Computed values

PBEsol predicts that IrCo₂Ga₃ in P4/mmm, #123 (under an applied pressure of 6 GPa) has a net magnetic moment μ of 0.09 μ_B/atom. PBE predicts that Eu₂OTe in R-3m, #166 has a net magnetic moment μ of 3.50 μ_B/atom. PBE+U gives Cs₂KMnF₇ in P4/mbm, #127 a net magnetic moment μ of 0.27 μ_B/atom. r2SCAN gives CuCo in P3m1, #156 a net magnetic moment μ of 0.89 μ_B/atom.